| formula | symmetry | theory | result |
|---|---|---|---|
| Ti3Mn2In | P4/mmm | r2SCAN | closest Ti–Mn contact distance 2.51 Å; closest Ti–In contact distance 2.95 Å |
| Mn₅Rh₆Ge | Immm | r2SCAN | closest Rh–Ge contact distance 2.57 Å; closest Mn–Rh contact distance 2.60 Å |
| YMn₅Al₇ | Cm | r2SCAN | Mn–Mn nearest-neighbor distance 2.51 Å; closest Mn–Al contact distance 2.54 Å; closest Y–Al contact distance 2.98 Å |
| C11H13N5O6 | P-1 | r²SCAN+rVV10 | closest H–N contact distance 1.03 Å; closest C–H contact distance 1.08 Å; closest O–N contact distance 1.24 Å; closest C–N contact distance 1.34 Å; C–C nearest-neighbor distance 1.37 Å |
| CoAs2 | P21/c | r2SCAN | closest Co–As contact distance 2.30 Å |
| MgCrN₂ | P6₃/mmc | r2SCAN | closest Cr–N contact distance 2.00 Å; closest Mg–N contact distance 2.12 Å |
| Sc₄CoRh₂Zn | R-3m | r2SCAN | closest Sc–Co contact distance 2.72 Å; closest Sc–Rh contact distance 2.74 Å; closest Sc–Zn contact distance 2.82 Å |
| SrMnGe | P4/nmm | r²SCAN+rVV10 | closest Mn–Ge contact distance 2.66 Å; closest Sr–Ge contact distance 3.24 Å |